DFT results

hydroxylated monoclinic ZrO₂(-111) facet bearing 4.5 bridging OH groups per square nanometer, (dimethylamino)trimethylsilane adsorbed, 1.33 nm² cell | r²SCAN+rVV10 (remark: includes a rearrangement of the surface) | minimum N(molecule)–Zr(surface) distance 2.65 Å | maximum Si-N bond strain in the molecule on adsorption 4 % | net Bader charge on the adsorbed molecule 0.03 e